{"formula": "low-density amorphous InGaZnO4 (5.53 g/cm³)", "case": "O atom (bonded to 1 In, 1 Ga and 2 Zn; to 2 Ga and 3 Zn without the defect; 2.97 Å from the defect) at interstitial H (charge +1; as a hydroxyl; nearest metals In at 2.5 Å, Zn at 2.6 Å, In at 2.6 Å, Zn at 2.7 Å and Ga at 2.9 Å)", "xc": "r2SCAN meta-GGA", "remark": "such values missed their lab check; a learned potential made the glass; includes a lasting rearrangement of the glass", "quadrupole coupling C_Q of ¹⁷O [MHz]": -3.20, "field-gradient asymmetry η": 0.56}
{"formula": "amorphous mixed oxide of indium, gallium and zinc in the atomic proportions 3:1:1", "case": "O atom (bonded to 4 In at 2.14 to 2.30 Å), defect-free, quenched sample 2", "xc": "LAK on r²SCAN geometries", "remark": "such values missed their lab check; a learned potential made the glass", "quadrupole coupling C_Q of ¹⁷O [MHz]": -1.37}
{"formula": "amorphous oxide of In and Ga in the atomic ratio 1:1", "case": "O atom (bonded to 1 In and 2 Ga; 2.70 Å from the defect) at an O vacancy holding two H (charge +2; as one H on metal and a hydroxyl; the missing O was bonded to 2 In and 1 Ga; nearest metals Ga at 1.9 Å, In at 2.3 Å, In at 2.3 Å, Ga at 3.6 Å and In at 3.7 Å)", "xc": "HSE06 on r²SCAN geometries", "remark": "such values missed their lab check; a learned potential made the glass", "quadrupole coupling C_Q of ¹⁷O [MHz]": 6.10}
{"formula": "amorphous mixed oxide of indium, gallium and zinc in the atomic proportions 5:1:3", "case": "O atom (bonded to 3 In and 1 Ga; 3.21 Å from the defect) at interstitial H (charge +1; as a hydroxyl; nearest metals Zn at 2.4 Å, In at 2.7 Å, In at 2.9 Å, In at 2.9 Å and In at 2.9 Å)", "xc": "r2SCAN meta-GGA", "remark": "such values missed their lab check; a learned potential made the glass; includes a lasting rearrangement of the glass", "quadrupole coupling C_Q of ¹⁷O [MHz]": -3.03, "field-gradient asymmetry η": 0.88}
{"formula": "amorphous oxide of In and Zn in the atomic ratio 1:3", "case": "O atom (bonded to 1 In and 3 Zn; 3.32 Å from the defect) at interstitial H (charge -1; as a hydroxyl; nearest metals Zn at 2.2 Å, Zn at 2.4 Å, Zn at 2.4 Å, In at 2.6 Å and Zn at 2.7 Å)", "xc": "r2SCAN meta-GGA", "remark": "such values missed their lab check; a learned potential made the glass; it may ionize in a larger cell; metals trap two of the electrons, and in HSE06 such forms are almost never as stable as charge +1; includes a lasting rearrangement of the glass", "quadrupole coupling C_Q of ¹⁷O [MHz]": 2.16, "field-gradient asymmetry η": 0.33}
{"formula": "amorphous mixed oxide of indium, gallium and zinc in the atomic proportions 1:1:4", "case": "O atom (bonded to 1 Ga and 3 Zn at 1.97 to 2.05 Å), defect-free, quenched sample 2", "xc": "LAK on r²SCAN geometries", "remark": "such values missed their lab check; a learned potential made the glass", "quadrupole coupling C_Q of ¹⁷O [MHz]": -2.13}
{"formula": "a-In2O3", "case": "O atom (bonded to 3 In at 2.08 to 2.10 Å), defect-free, quenched sample 4", "xc": "LAK on r²SCAN geometries", "remark": "such values missed their lab check; a learned potential made the glass", "quadrupole coupling C_Q of ¹⁷O [MHz]": 4.02}
{"formula": "amorphous In-Ga-Zn oxide (In:Ga:Zn = 1:3:2)", "case": "O atom (bonded to 3 Ga at 1.84 to 2.08 Å), defect-free, quenched sample 7", "xc": "HSE06 on r²SCAN geometries", "remark": "such values missed their lab check; a learned potential made the glass", "quadrupole coupling C_Q of ¹⁷O [MHz]": 5.29}
{"formula": "amorphous oxide of In and Zn in the atomic ratio 1:2", "case": "O atom (bonded to 1 In and 3 Zn; 2.66 Å from the defect) at an O vacancy holding two H (charge 0; as two H on metals; the missing O was bonded to 2 In and 2 Zn; nearest metals Zn at 1.9 Å, In at 2.1 Å, In at 2.2 Å, Zn at 3.0 Å and Zn at 3.3 Å)", "xc": "LAK on r²SCAN geometries", "remark": "such values missed their lab check; a learned potential made the glass", "quadrupole coupling C_Q of ¹⁷O [MHz]": 1.34}
{"formula": "amorphous mixed oxide of indium, gallium and zinc in the atomic proportions 2:1:1", "case": "O atom (bonded to 3 In; 3.12 Å from the defect) at an O vacancy holding one H (charge +1; as H on metal; the missing O was bonded to 4 In; nearest metals In at 2.0 Å, In at 2.3 Å, In at 2.5 Å, In at 2.7 Å and In at 3.6 Å)", "xc": "r2SCAN meta-GGA", "remark": "such values missed their lab check; a learned potential made the glass", "quadrupole coupling C_Q of ¹⁷O [MHz]": 4.79, "field-gradient asymmetry η": 0.34}
{"formula": "amorphous In-Ga-Zn oxide (In:Ga:Zn = 2:2:1)", "case": "O atom (bonded to 2 Ga and 1 Zn; 3.49 Å from the defect) at interstitial H (charge -1; as a hydroxyl; nearest metals Ga at 2.4 Å, Zn at 2.6 Å, Zn at 2.6 Å, In at 2.8 Å and Ga at 2.9 Å)", "xc": "HSE06 on r²SCAN geometries", "remark": "such values missed their lab check; a learned potential made the glass; it may ionize in a larger cell; metals trap two of the electrons, and in HSE06 such forms are almost never as stable as charge +1", "quadrupole coupling C_Q of ¹⁷O [MHz]": -4.46}
{"formula": "amorphous oxide of In and Ga in the atomic ratio 1:2", "case": "O atom (bonded to 3 Ga; 3.62 Å from the defect) at an O vacancy holding two H (charge +2; as one H on metal and a hydroxyl; the missing O was bonded to 4 Ga; nearest metals Ga at 1.8 Å, Ga at 2.0 Å, Ga at 2.2 Å, Ga at 2.2 Å and Ga at 3.3 Å)", "xc": "LAK on r²SCAN geometries", "remark": "such values missed their lab check; a learned potential made the glass", "quadrupole coupling C_Q of ¹⁷O [MHz]": 5.78}
{"formula": "amorphous mixed oxide of indium, gallium and zinc in the atomic proportions 3:1:2", "case": "O atom (bonded to 2 In, 1 Ga and 1 Zn; 2.99 Å from the defect) at an O vacancy holding one H (charge -1; as H on metal; the missing O was bonded to 2 In and 1 Ga; nearest metals In at 2.0 Å, In at 2.3 Å, Ga at 2.4 Å, Ga at 3.0 Å and Zn at 3.5 Å)", "xc": "r2SCAN meta-GGA", "remark": "such values missed their lab check; a learned potential made the glass; metals trap two of the electrons, and in HSE06 such forms are almost never as stable as charge +1", "quadrupole coupling C_Q of ¹⁷O [MHz]": 3.35, "field-gradient asymmetry η": 0.57}
{"formula": "amorphous oxide of In and Zn in the atomic ratio 1:1", "case": "O atom (bonded to 2 In and 2 Zn at 1.99 to 2.16 Å), defect-free, quenched sample 4", "xc": "LAK on r²SCAN geometries", "remark": "such values missed their lab check; a learned potential made the glass", "quadrupole coupling C_Q of ¹⁷O [MHz]": 3.25}
{"formula": "a-Ga2O3", "case": "O atom (bonded to 3 Ga; 3.65 Å from the defect) at interstitial H (charge +1; as a hydroxyl; nearest metals Ga at 2.3 Å, Ga at 2.6 Å, Ga at 2.7 Å, Ga at 2.8 Å and Ga at 2.9 Å)", "xc": "HSE06 on r²SCAN geometries", "remark": "such values missed their lab check; a learned potential made the glass; includes a lasting rearrangement of the glass", "quadrupole coupling C_Q of ¹⁷O [MHz]": 5.63}
{"formula": "amorphous mixed oxide of indium, gallium and zinc in the atomic proportions 2:1:2", "case": "O atom (bonded to 2 Ga and 1 Zn at 1.82 to 1.92 Å), defect-free, quenched sample 1", "xc": "r2SCAN meta-GGA", "remark": "such values missed their lab check; a learned potential made the glass", "quadrupole coupling C_Q of ¹⁷O [MHz]": 5.41, "field-gradient asymmetry η": 0.28}
{"formula": "amorphous In-Ga-Zn oxide (In:Ga:Zn = 3:2:1)", "case": "O atom (bonded to 3 In and 1 Zn; 3.94 Å from the defect) at an O vacancy holding two H (charge +2; as one H on metal and a hydroxyl; the missing O was bonded to 2 In and 1 Zn; nearest metals In at 1.9 Å, Zn at 2.3 Å, In at 2.6 Å, Ga at 2.9 Å and Ga at 3.3 Å)", "xc": "LAK on r²SCAN geometries", "remark": "such values missed their lab check; a learned potential made the glass", "quadrupole coupling C_Q of ¹⁷O [MHz]": 2.86}